Calculated properties

Formula	System	Method	Remark	Result
amorphous Ga-Zn-O with Ga:Zn = 1:1	O atom (bonded to 1 Ga and 2 Zn; to 2 Ga and 2 Zn without the defect; 1.96 Å from the defect) at an O vacancy (charge +2; the missing O was bonded to 4 Zn; nearest metals Zn at 1.8 Å, Zn at 2.1 Å, Zn at 2.4 Å, Zn at 2.5 Å and Ga at 3.0 Å)	r²SCAN	such values missed their lab check; a learned potential made the glass	quadrupole coupling C_Q of ¹⁷O 4.50 MHz; field-gradient asymmetry η 0.30
amorphous In-Ga-O with In:Ga = 3:1	O atom (bonded to 3 In and 1 Ga; to 3 In without the defect; 2.47 Å from the defect) at an O vacancy with one H 2.6 Å away (charge -1; as H on metal; the missing O was bonded to 3 In; the metals nearest to the vacant site are In at 1.6 Å, In at 2.2 Å, In at 2.5 Å, In at 2.8 Å and Ga at 3.0 Å)	HSE06 on r²SCAN geometries	such values missed their lab check; a learned potential made the glass; it may ionize in a larger cell; metals trap two of the electrons, and in HSE06 such forms are almost never as stable as charge +1	quadrupole coupling C_Q of ¹⁷O 2.48 MHz